Simulation summary

Formula; Symmetry; Functional; Remark; min. optical phonon freq. at Γ (imag. as negative) [cm-1]
Sr2Au3Ga6 intermetallic; P-62m; PBEsol; -; 45.55
V5Co intermetallic; Cmmm; PBEsol; -; 144.9
titanium platinum nickel silicide (Ti3Pt2NiSi3); Imm2; SevenNet-l3i5+D3(BJ) (machine-learned potential); -; 84.20
InAl4As3Sb2; Imm2; PET-OMAD-S (machine-learned potential); -; 48.02
potassium lithium rhodium fluoride (KLiRhF6); P312; SevenNet-0 (machine-learned potential); -; 72.65
PtCu2Al2 intermetallic; P3m1; PBEsol; -; 103.5
vanadium titanium oxide (V2TiO5); Cmcm; PET-OMat-S (machine-learned potential); -; 124.9
Mn2Fe5Co intermetallic; I4mm; PET-OMat-S (machine-learned potential); -; 194.7
Hf4ZrRh intermetallic; P4/mmm; PET-OMat-S (machine-learned potential); -; 49.69
Fe5Pt; R-3m; MACE-MPA-0 (machine-learned potential); "not the ground state; doubtful: it relaxed to a cell whose proportions differ from the given one's by over 8%"; 73.71
hafnium tungsten iridium oxide (Hf2WIrO8); Cmm2; MACE-MPA-0 (machine-learned potential); -; 72.37
Zr2Ag3 intermetallic; I4/mmm; PBEsol; -; 103.2
CoCu8 intermetallic; I4/mmm; PBEsol; -; 153.7
Nb10Mo intermetallic; C2/m; MACE-MPA-0 (machine-learned potential); -; 119.5
SrZnGa; Imm2; PBEsol; -; 58.56
Fe2Pt2Ni3; C2/m; EAM (force field); -; 74.23
CaMgCu2P2; P-3m1; PET-OMAD-S (machine-learned potential); -; 105.9
Ag2Cu7 intermetallic; P-31m; EAM (force field); -; 58.12
LaRh2B2N; I4/mmm; PET-OMat-S (machine-learned potential); -; 115.7
hafnium vanadium carbide (Hf2VC3); I4/mmm; PBEsol; -; 133.7
Zr5In3; Fmmm; PBEsol; -; 63.98
NaRhF6; Fm-3m; SevenNet-l3i5 (machine-learned potential); -; -29.69
Mo2Zn intermetallic; P-3m1; PBEsol; -; 119.5
potassium vanadium chloride (KVCl6); F-43m; PET-OMat-S (machine-learned potential); -; 32.71